We ran DFT (PBEsol) on HfVRe (Imma) and found that its N(E) within ~0.2 eV of E_F is 0.507 states/eV per atom.

When hexagonal Pt2Si (ε_biax = -4.5% in the (0001) plane) is calculated with r2SCAN+SOC, the N(E) within ~0.2 eV of E_F is 0.190 states/eV per atom, the elastic strain energy is 46.03 meV per atom and the average of the two in-plane principal stresses (tension taken as positive) is -11.37 GPa.